| crystal | symmetry | system | functional | remark | result |
|---|---|---|---|---|---|
| monoclinic CuSb₄AlTe₈ | C2/m | +1% strain applied along the [010] axis | rev-vdW-DF2 | - | energy relative to the unstrained structure 0.435 meV per atom; longitudinal stress in uniaxial tension (+) or compression (−) 0.492 GPa |
| tetragonal SnF₂ (stannous fluoride) | P4₁2₁2 | ε_biax = -1% in the (110) plane | rev-vdW-DF2 | doubtful: it includes the strain energy of another functional's geometry | energy relative to the unstrained structure -3.108 meV per atom |